Simulation summary

* CsCuAsO4 (C2/m): r2SCAN+U occupation n_5p per Cs atom 6.0, cesium 5p band centre (filled states only, valence band top at zero) -6.26 eV, occupation n_3d per Cu atom 9.2, copper 3d band centre (filled states only, valence band top at zero) -3.29 eV, occupation n_4s per As atom 0.5, arsenic 4s band centre (filled states only, valence band top at zero) -8.44 eV